DFT results

| compound | space group | system | theory | remark | result |
|---|---|---|---|---|---|
| reaction AlH2(dmap)* → AlH(dmap)* + H* on Cu(111) | - | dmap: 1-dimethylamino-2-propoxide | harmonic transition-state theory on RPBE//rev-vdW-DF2 | - | log10 of the backward rate constant in s⁻¹ (300 °C, per site at unit coverages) 11.0; log10 of the reaction probability per collision from the gas (300 °C) -0.3 |
| Mg substituting for Al paired with O substituting for N at the 180° domain wall on (11-20) in wurtzite AlN | - | armchair inversion domain boundary, charge state 0, defect pair at (0.333, 0.667, 0) and (-0.333, 0.333, 0) in the nonpolar parent cell, wall area 107 Å² per pair, wall kept planar during motion | LDA on r2SCAN+rVV10 geometries | not checked against measurements | highest overall climb for the wall to pass the defect (easier direction) 2.059 eV; highest overall climb for the wall to pass the defect (harder direction) 2.062 eV; barrier for the same area of wall without the defect 1.946 eV |
| gold | No. 225 | Os_Au at the unstable stacking fault along the 1/6[11-2] slip path on (111) | RPBE on r2SCAN geometries | not checked against measurements; this method finds another magnetic state | segregation energy (on the site nearest the fault plane, negative if bound) 0.145 eV; segregation energy (on the lowest site near the fault, negative if bound) 0.010 eV |
| a 6-atom Co cluster on bare TaC(100) | - | lowest form found, unreacted with the surface | r2SCAN+rVV10 | this method missed its lab check; a larger cell may hold a lower, longer shape; the reference is hcp Co, though this method puts fcc lower | energy per atom relative to the bulk metal 0.92 eV |
| dititanium nitride | No. 136 | silver impurity atoms dissolved, chemical-potential range limited by precipitation of the pure elements or by vacancies forming spontaneously, without other compounds as competing phases | RPBE on r2SCAN geometries | the same calculation in r2SCAN missed its lab check; this route is in doubt | equilibrium activation energy of diffusion by Ti vacancies, from its most stable site (Ti-rich) 5.05 eV; equilibrium activation energy of diffusion by Ti vacancies, from its most stable site (N-rich) 3.28 eV |
| gaseous Rh(NO) | - | name: nitrosylrhodium | CCSD(T)//ωB97X-D3(BJ) | not checked against measurements | vertical ionization energy 8.28 eV; adiabatic electron affinity 0.97 eV; anion vertical detachment energy 1.04 eV |
| bare Mo(110) slab | - | Si atom (bonded to O and 3 C) of intact adsorbed SiMe3(OEt), coverage = 0.89/nm2 | PBEsol ΔSCF on r2SCAN+rVV10 geometries | not checked against measurements; the hole is probably overscreened in this small cell | core-level Si 2p3/2 binding-energy shift (relative to Si bonded to O and 3 C in gaseous SiMe3(OEt), after adding the adsorbate-free surface's work function) 0.04 eV |
| low-density a-InGaZnO4 (ρ = 5.53 g/cm³) | - | In atom (neighbours O at 2.05, 2.09, 2.16 and 2.21 Å; nearest metal Ga at 3.13 Å; 2.09 Å from the defect) at an O vacancy (charge +1; the missing O was bonded to 1 In, 1 Ga and 1 Zn; nearest metals Ga at 1.9 Å, In at 2.1 Å, Zn at 2.7 Å, Zn at 2.8 Å and Zn at 3.4 Å) | HSE06 on r2SCAN geometries | not checked against measurements; a learned potential made the glass; it may ionize in a larger cell; this method's Ga and In couplings were 30 to 70% too small in two measured radicals; the isotropic part lacks core polarization; this form is never the stable one in HSE06 | isotropic ¹¹⁵In hyperfine coupling 1033 MHz; principal ¹¹⁵In hyperfine value (smallest in size) 996 MHz; principal ¹¹⁵In hyperfine value (middle in size) 1000 MHz; principal ¹¹⁵In hyperfine value (largest in size) 1103 MHz |
| the gas-phase reaction AlFCl2 → AlCl2 + F | - | - | r2SCAN-D4//PBE0-D3(BJ) | not checked against measurements | bond dissociation enthalpy at 298 K 626.3 kJ/mol |
| gaseous InCl(NH3) | - | name: amminechloroindium | ωB97X-D3(BJ) | - | Hirshfeld charge on the In atom 0.27 e; Hirshfeld charge on the Cl atom -0.40 e; Hirshfeld charge on the ammine ligand 0.13 e |
| neutral Ne atom interacting with a neutral In atom in vacuum | - | lowest-lying state found, measured from the free-atom dissociation limit | scalar-relativistic MP2 | not checked against measurements | interaction energy (0.2 Å apart) 9002.8 eV; interaction energy (0.25 Å apart) 5537.5 eV; interaction energy (0.3 Å apart) 3638.8 eV; interaction energy (0.35 Å apart) 2532.9 eV; interaction energy (0.4 Å apart) 1825.4 eV; interaction energy (0.45 Å apart) 1327.1 eV |
| hydroxylated α-cristobalite SiO2(101) (single silanols, 4.9 OH/nm²) | - | surface O atom (bonded to Si, and to Hf of the adsorbate; 0.3 Å below the adsorbate-free surface's top heavy atom) beside the adsorbed product of the step O-H* + Hf(OMe)4 → O-Hf(OMe)3* + MeOH, coverage = 0.61/nm2 | HSE06 ΔSCF on r2SCAN+rVV10 geometries | its lab check passed, but had no case like this; the product may have lower forms | core-level O 1s binding energy (from the vacuum level of the adsorbate-free surface, calibrated to one measured line) 536.93 eV; core-level O 1s binding-energy shift (relative to the substrate's own line) -1.02 eV |
| Si dangling bond backed by two C and one N near the nitrided SiO2/4H-SiC(11-20) interface | - | 0.6 Å into the 4H-SiC from interface 2, total charge 0, reaction: Si-H → bare Si + H in a nearby bond | HSE06 + transition-state theory with a kT/h prefactor | one path at one site in one model; the bonds that change differ from those named; this method missed its lab check | log10 of the zero-point-corrected forward rate per second (at 125 °C) -26.8; log10 of the zero-point-corrected forward rate per second (at 400 °C) -10.4; log10 of the zero-point-corrected reverse rate per second (at 125 °C) 7.6; log10 of the zero-point-corrected reverse rate per second (at 400 °C) 10.0 |
| monoclinic ZrO2 | P21/c | interstitial H, charge 0, spin 1/2, about C1 symmetry, nucleus: Zr with 7 O at 2.05 to 2.30 Å, 5.71 Å from the atom with the most spin | PBEsol on HSE06 geometries | hardly checked against measurements for such a metal; this charge is never the stable one; much of the isotropic part may be the PAW potential's error; the isotropic part is numerically unsure by about 3 MHz; the orbital term is left out, and may be large; the isotropic part lacks core polarization | isotropic ⁹¹Zr hyperfine coupling a -6.71 MHz |
| Al3YN4 | No. 8 | substitutional chlorine on the nitrogen site, ordered-alloy cell, site 2a, Al coordination number 4, mean interatomic distance to these Al atoms 2.02 Å | r²SCAN | - | Bader charge of the Cl atom (defect charge +2) -0.95 e |
| isolated Ag atom on free-standing monolayer 1H-MoS2 containing a tilt grain boundary of misorientation angle 21.8° made of 5- and 7-membered rings with Mo-Mo homoelemental bonds | - | - | rev-vdW-DF2 on r2SCAN+rVV10 geometries | the same calculation in r2SCAN+rVV10 missed its lab check | binding energy (at its deepest site, against the free atom, positive if bound) 2.08 eV; energy relative to the free atom (at the transition state for passing through) 0.56 eV; energy relative to an adatom on the pristine sheet (at its deepest site) -1.37 eV; energy relative to an adatom on the pristine sheet (at the transition state for passing through) 1.27 eV |
| dimerized Si(100) (2×1) with a monolayer of F, one on each dimer atom | - | surface F atom (bonded to Si; 0.5 Å below the adsorbate-free surface's top heavy atom) beside intact adsorbed MoO2Cl2, coverage = 0.85/nm2 | PBEsol ΔSCF on r2SCAN+rVV10 geometries | its lab check passed, but had no case like this; a bond of the surface opens | core-level F 1s binding energy (from the vacuum level of the adsorbate-free surface, calibrated to one measured line) 692.03 eV |
| ionizing electron–Sn(SiCl3)Cl3 collision producing SnCl3 + SiCl3⁺ + 2e in the gas phase | - | - | r2SCAN-D4//ωB97X-D3(BJ) | not checked against measurements | thermochemical threshold energy at 0 K 10.32 eV |
| Ru/o-Hf0.5Zr0.5O2/Ru stack in short circuit ((111)-oriented Pca2_1 film, (0001)-oriented metal) | - | 6 cation planes thick, ordered alloy, hcp Ru strained to fit the film, abrupt single-domain model, polarization counted from cubic fluorite, with 1/2 O removed and 1/2 N added for each outermost cation at its top interface, polarized toward the top interface | PBEsol on r2SCAN+rVV10 geometries | not checked against measurements | out-of-plane electric field in the film (negative if it opposes the polarization) -0.8 MV/cm |
| the gas-phase dissociation AlMe3(NCMe)⁻ → AlMe2(NCMe) + CH3⁻ | - | NCMe: acetonitrile | ωB97M-V//ωB97X-D3(BJ) | not checked against measurements | dissociation energy at 0 K 3.58 eV |
| TiN(111), with a full layer of O in the places of the next N, and H on one O in three, carrying the product of Mo(CO)6 → Mo(CO)5* + CO | - | reaction Mo(CO)5* + H2 → Mo(CO)4(H2)* + CO, 0.93 nm² cell, gas at 10 Pa | transition-state theory on optB88-vdW//r2SCAN+rVV10 | not checked against measurements; the ligand could probably leave far faster unaided; the precursor's own reaction is doubtful; the saddle may be that of another motion | log10 of the rate constant of the reaction from the adsorbed state in s⁻¹ (250 °C) 3.1 |
| a-Si3N4 surface bearing 4.3 NH2 groups and 4.3 NH groups per nm² | - | reaction [C5HF6O2]* + MoCl5 → Cl* + [C5HF6O2]MoCl4 at a full inhibitor layer of hexafluoroacetylacetone (enol) (bound by Hhfac + NH2* → C5HO2F6* + NH3; 1.7 per nm²), 1.16 nm² periodic slab model | r2SCAN+rVV10 | not checked against measurements; its edge-sharing tetrahedra may be unusually reactive; one patch of a glass that a learned potential made; the slab has a lower form | reaction energy (from the separated reactants to the adsorbed products) -0.33 eV; reaction energy (from the separated reactants to the separated products) -0.13 eV |
| clean monoclinic HfO2(-111) slab | - | O atom (bonded to C, and to Hf of the surface) of intact adsorbed acetic acid, coverage = 0.76/nm2 | r2SCAN+rVV10 | at best metastable, as a reacted form is lower | bond length O-C 1.33 Å; bond length O-Hf (to the surface) 2.10 Å; height above the adsorbate-free surface's top heavy atom 0.6 Å |
| clean InP(110) surface | - | reaction Zn(CH3)2(g) → ZnCH3* + CH3* (dissociative adsorption; ZnCH3 goes to the P atom and CH3 to the In atom) at two bonded surface atoms (bare In and bare P), 1.47 nm² simulation cell | RPBE//r2SCAN+rVV10 | not checked against measurements | adsorption energy before reaction (negative if bound) 0.32 eV; reaction energy (from the separated reactants to the product) -0.36 eV |